Calculated properties

| compound | system | functional | remark | distance from adsorbate Mo to the bonded surface Ti atom [Å] | height h above the top non-H atom of the adsorbate-free slab [Å] |
|---|---|---|---|---|---|
| bare C54-phase TiSi2(001) | Mo atom (bonded to 2 O and 2 Cl, and to 2 Si and Ti of the surface) of intact adsorbed MoO2Cl2, adsorption density 0.64 nm⁻² | r²SCAN+rVV10 | the thin slab distorts; the surface is metastable, as it has a lower form; partly dissociated, with a bond stretched by over 18%; at best metastable, as a reacted form is lower | 3.05 | 1.8 |